Calculations on an O atom (bonded to 1 In and 2 Ga; 3.12 Å from the defect) at an O vacancy holding one H (charge +1; as H on metal; the missing O was bonded to 2 In and 2 Zn; nearest metals In at 2.0 Å, Zn at 2.2 Å, In at 2.2 Å, Zn at 2.3 Å and Ga at 3.4 Å) in amorphous InGaZnO4 of low density (5.24 g/cm³) with r2SCAN meta-GGA (remark: not checked against measurements; a learned potential made the glass; without the cell's charged background, about 0.2 eV higher per unit of positive charge; with the core hole its sign may differ) yield an O 1s binding energy shift in the initial-state approximation, relative to the O mean in the pristine film of -0.01 eV and a defect-induced initial-state shift in the O 1s binding energy of the same atom of -0.03 eV.